Calculated properties

PBEsol+D3(BJ) run on KIn3As2Se2 (space group #115) (remark: doubtful: the gap is so narrow that the bands may be inverted) finished: harmonic mean of the directional hole effective masses = 0.492 m_e
RPA@r2SCAN run on 1T-niobium disulphide finished: relative energy E_rel (reference: R3m structure) = 38.31 meV atom⁻¹
r²SCAN run on Dy6Al2O (space group #225) finished: magnetization M = 3.24 Bohr magnetons per atom
HSE06 run on Cs3NbO4 (space group #44), (001) plane strained biaxially by +1.5%, remaining dimensions unchanged finished: theoretical minimum direct band gap = 4.696 eV, E_strain = 1.256 meV atom⁻¹, average in-plane stress (σ_xx + σ_yy)/2 (tensile > 0) = 0.637 GPa